## chalcopyrite BeSiAs₂ (102) surface
r2SCAN+rVV10 results
surface energy: 1.20 J/m²

## Ga4NbO8 (C2/m), (11-2) surface
r2SCAN meta-GGA results
surface energy: 1.01 J/m²

## spinel Sc₂MnS₄ (100) surface
r2SCAN meta-GGA results
surface energy: 0.66 J/m²

## orthorhombic Re₄Mo₃Al₄NaO₂₇ (010) surface (Pmc2₁)
r2SCAN meta-GGA results
surface energy: 0.99 J/m²

## hexagonal Sc₂NS (10-12) surface (P6₃/mmc)
r2SCAN meta-GGA results
surface energy: 1.49 J/m²

## rhombohedral sodium hexafluorotitanate (0001) surface (R3)
r2SCAN meta-GGA results
remark: may be polar
surface energy: 0.78 J/m²

## rhombohedral Ta₅Ti₁₀C₁₂ (2-1-19) surface (R3)
r2SCAN meta-GGA results
surface energy: 2.10 J/m²

## Al5CN4 (R3m), (11-23) surface
r2SCAN meta-GGA results
surface energy: 2.12 J/m²

## orthorhombic Pt₂Ta (101) surface (Immm)
r2SCAN meta-GGA results
surface energy: 1.96 J/m²

## rhombohedral CrFeO₃ (11-23) surface (R32)
r2SCAN+U results
surface energy: 1.73 J/m²

## YPd3O4 (Pm-3n), (211) surface
DFT (PBEsol) results
surface energy: 1.03 J/m²

## orthorhombic AuRa (102) surface (Pnma)
r2SCAN meta-GGA results
surface energy: 0.40 J/m²

## hexagonal CuRbS (11-22) surface (P6₃/mmc), another cut
r2SCAN meta-GGA results
remark: may be polar
surface energy: 0.33 J/m²

## tetragonal Tm₃As₂S₃ (001) surface (I4/mmm)
r2SCAN+rVV10 results
surface energy: 0.93 J/m²

## AgTe4 (R-3m), (01-12) surface
r2SCAN+rVV10 results
surface energy: 0.44 J/m²

## monoclinic Mo₂BaNa₂O₈ (20-1) surface (C2/c)
r2SCAN meta-GGA results
surface energy: 0.27 J/m²